DFT-PBEsol gives neutral antisite vanadium on the iridium sublattice (next to 8 Ir, 2 Rh and 2 V) in tetragonal VIr6Rh in P4/mmm, #123 (32-atom cell) a density of states within about 0.4 eV of the Fermi energy of 0.888 states/eV per atom. WC predicts that P substituting for Te in Pt2Te in P63/mmc (1 in 8) has a density of states within about 0.4 eV of the Fermi energy of 0.441 states/eV per atom. DFT-r2SCAN predicts that orthorhombic La4Au3Li in Pmm2, #25 has a density of states within about 0.4 eV of the Fermi energy of 0.914 states/eV per atom. DFT-HSE06 gives lead on the niobium site in A15 Nb3Au (1 in 24) a density of states within about 0.4 eV of the Fermi energy of 0.851 states/eV per atom.